The (113) surface of NbNiGe2 (space group P4/nmm) was studied in r2SCAN meta-GGA, where its WF equals 4.5 eV.
Within r2SCAN meta-GGA, Mg4AuHg (space group Pmc21, #26) is found to have an atomic volume of 20 Å³ per atom.
Mg3Os2P2 (space group Cmcm, #63) was studied in r2SCAN meta-GGA, where its ρ_calc equals 7.57 g/cm³, its cohesive energy equals 4.34 eV/atom and its total DOS at the Fermi energy equals 0.304 per eV per atom.
Within G0W0 from r²SCAN (with r²SCAN's spin-orbit coupling added), AlAsO4 (space group I-4, #82) is found to have a calculated minimum direct band gap (G0W0+SOC) of 8.57 eV and a calculated difference between the direct and fundamental band gaps (G0W0+SOC) of 0.00 eV.